WMoS3Se [Pmc21, no. 26], 2D sheet, 3 layers thick by HISS+SOC → computed Eg 1.27 eV
SrPb4Se5 [Immm], (010) surface, 12.2 Å film by HSEsol → computed Eg 1.62 eV
Ti3Si5Ge [C2, no. 5] by r²SCAN → computed Eg 0.00 eV
intermetallic PtAg2 [P2/m, no. 10], (1 0 0) surface plane, 13.8 Å thick film by HISS → computed Eg 0.00 eV
Pt3SeS5 [Cm] by rVV10 → computed Eg 0.17 eV
intermetallic ScNi2Pt2Au [Imm2, no. 44] by HSE06 → computed Eg 0.00 eV
Rh3In4 [R-3m], (10-11) surface, 11.5 Å film by r²SCAN → computed Eg 0.00 eV
In2Ga3As3Sb2 [Imm2] by HLE16 → computed Eg 0.00 eV
intermetallic Mg3Sc4Hf [P4/mmm, no. 123], (1 1 0) surface plane, 9.1 Å thick film by HSE06 → computed Eg 0.00 eV
Ga2Al3PAs4 [Imm2, no. 44], (0 1 0) surface plane, 8.0 Å thick film by GGA-PBEsol → computed Eg 1.01 eV
ZnInAsSe [R3m, no. 160], (11-20) surface plane, 12.5 Å thick film by HSE06 → computed Eg 1.74 eV
intermetallic PtNi3Al6 [P3m1, no. 156], (11-20) surface plane, 6.1 Å thick film by HISS → computed Eg 0.00 eV
intermetallic TiMoAl4, film with its surfaces parallel to the (001) planes, ~12 Å thick ({001} of the parent tetragonal lattice) by r²SCAN → computed Eg 0.00 eV
Zr2Ta3Ge4 (zirconium tantalum germanide) [P21/c, no. 14], (0 1 0) surface plane, 13.9 Å thick film by HSE12 → computed Eg 0.00 eV
intermetallic Y4Ir2Pd [R-3m, no. 166], (10-11) surface plane, 12.3 Å thick film by r²SCAN-L → computed Eg 0.00 eV
intermetallic LaPtPdGa2 [P4/nmm, no. 129] by r²SCAN → computed Eg 0.00 eV
Y3Sn7 [Cmmm] by LDA → computed Eg 0.00 eV
Zr2WVC4 (zirconium tungsten vanadium carbide) [R3m, no. 160], (11-20) surface plane, 4.7 Å thick film by r²SCAN+SOC → computed Eg 0.00 eV
Fr2RbSb (francium rubidium antimonide) [P63/mmc, no. 194], (0001) surface plane, 6.0 Å thick film by HISS → computed Eg 0.59 eV
Sc2ZrNiAu2Al3, film with its surfaces parallel to the (010) planes, ~12 Å thick ({10-10} of the parent hexagonal lattice), outermost Au replaced by Ag by HSE12s → computed Eg 0.00 eV
Zr4V8W4C5N3 [Fmm2, no. 42] by HSE06 → computed Eg 0.00 eV
VMo2B2 (vanadium molybdenum boride) [P4/mbm, no. 127] by GGA-PBEsol → computed Eg 0.00 eV
NaAuSe2 [P21/c], (010) surface, 16.7 Å film by HISS → computed Eg 1.01 eV
HfSiSe4 [I41/a] by GGA-PBEsol → computed Eg 0.00 eV
Na2ZnSnS4 (sodium zinc tin sulfide) [I-42m, no. 121] by GGA-PBEsol → computed Eg 1.34 eV [lab value: Na2ZnSnS4 (tetragonal, I-4): band gap 3.1 eV]
Pb3S2Se [P21/m, no. 11], (1 0 0) surface plane, 14.6 Å thick film by HSE06 → computed Eg 1.22 eV
Ba3In2Ge4 [C2/m], (110) surface, 8.4 Å film by PBEsol+D3 (remark: doubtful: the gap is so narrow that the bands may be crossed or inverted) → computed Eg 0.04 eV
intermetallic YNi2Zn [Pmma, no. 51], (0 0 1) surface plane, 13.0 Å thick film by HSE06 → computed Eg 0.00 eV
YSbS3 [P21/m, no. 11], (0 1 0) surface plane, 8.1 Å thick film by GGA-PBEsol → computed Eg 1.28 eV
Sn2SSe3 [Cm, no. 8], 2D sheet, 2 layers thick by rVV10 → computed Eg 0.57 eV
Cu2CdSiSSe3 [Cm, no. 8], (0 1 0) surface plane, 11.9 Å thick film by HSE06 → computed Eg 2.09 eV
PtSe4 [P21/c], sheet, 1 layer by TM → computed Eg 0.00 eV